Task: estimate the DFT (LDA) result for tetragonal Ti2TaIr intermetallic [#131].
Answer: density of states within about 0.2 eV of the Fermi level 1.030 states/eV per atom

Task: estimate the DFT-PBEsol result for orthorhombic Ga2STe2 [#44] (pressure: 4 GPa) (remark: doubtful).
Answer: mean electronic relative permittivity 10.96 and long-wavelength refractive index (mean over directions) 3.310

Task: estimate the AFQMC result for zinc-blende cadmium sulfide.
Answer: bulk modulus 65 GPa
When CdS (hexagonal, P63mc) is measured, the bulk modulus is 59 GPa (polycrystal, 293 K).

Q: What does rSCAN give for monoclinic ordered Mo0.375W0.625 [#5]?
A: The density of states within about 0.2 eV of the Fermi level is 0.473 states/eV per atom.

Task: estimate the WC result for tetragonal TiNiCu intermetallic [#107].
Answer: volume 12.5 Å³/atom

Q: What does SevenNet-0 (machine-learned potential) give for orthorhombic Zr2VCrGe2 (zirconium vanadium chromium germanide) [#71]?
A: The highest zone-centre vibration of the computed cell is 304.5 cm⁻¹.

Q: What does PBEsol+SOC give for tetragonal AgZn2GaO4 (silver zinc gallium oxide) [#121]?
A: The density of states within about 0.2 eV of the Fermi level is 0.203 states/eV per atom.

Q: What does DFT-r2SCAN give for rhombohedral ordered Ga0.8Al0.2P0.4As0.6 [#160] (biaxially strained by -3% in the (0001) plane) (remark: without LO-TO splitting)?
A: The top optical phonon is 449 cm-1.

Task: estimate the DFT-PBEsol result for zinc-blende magnesium telluride.
Answer: longitudinal speed of sound in a polycrystal 3.714 km/s, transverse speed of sound in a polycrystal 1.759 km/s and elastic Debye temperature 182.9 K

Task: estimate the r²SCANh result for cubic Na3SeH [#221].
Answer: calculated band gap 4.19 eV

Q: What does DFT-HSE06 give for monoclinic NaAgTl2S2Se2 [#5]?
A: The mean electron mass is 0.14 m_e.

Task: estimate the DFT-r2SCAN result for orthorhombic BeCd4Se3Te2 [#44] (lattice fixed to that of BeZn4Se3Te2).
Answer: calculated band gap 1.50 eV

Q: What does PET-OMat-S (machine-learned potential) give for rhombohedral NaSrSCl [#160]?
A: The shear modulus (Hill average) is 14.10 GPa, the Young's modulus (Hill average) is 35.62 GPa, the elastic constant C11 is 56.18 GPa, the elastic constant C12 is 18.44 GPa, the elastic constant C13 is 11.75 GPa and the elastic constant C33 is 36.41 GPa.

Task: estimate the DFT-HSE06 result for tetragonal HfAsBi [#129].
Answer: calculated band gap 0.00 eV

Task: estimate the DFT-HSE06 result for trigonal ordered Mg0.25Cd0.75S0.75Se0.25 [#156] (pressure: 3 GPa).
Answer: lowest optical phonon at the zone centre (negative if imaginary) 31.00 cm⁻¹

Task: estimate the LDA (VWN) result for SbSO [I4/mmm] (+2% uniaxial strain along [110]).
Answer: density of states within about 0.2 eV of the Fermi level 0.124 states/eV per atom